DFT results

According to DD-PBE0 on HSE06 geometries, antimony substituting for germanium complexed with a germanium vacancy defect in rutile GeO2 (P42/mnm) (charge -2, spin 1/2, about C1 symmetry, nucleus: Ge with 6 O at 1.85 to 1.91 Å, 1.91 Å from the atom with the most spin) (remark: the isotropic part lacks core polarization) has an a_iso(⁷³Ge) of 11.7 MHz and a uniaxial part (A∥ − A_iso)/2 of the Ge-73 hyperfine tensor of -0.23 MHz.
At the PBEsol on HSE06 geometries level, substitutional aluminum complexed with substitutional nitrogen in Ge (at the measured lattice, charge -1, spin 1/2, about Cs symmetry, nucleus: Ge with 4 Ge at 2.45 Å, 4.06 Å from the atom with the most spin) (remark: this charge is never the stable one; the isotropic part lacks core polarization) shows an a_iso(⁷³Ge) of -14.4 MHz and a uniaxial part (A∥ − A_iso)/2 of the Ge-73 hyperfine tensor of -1.32 MHz.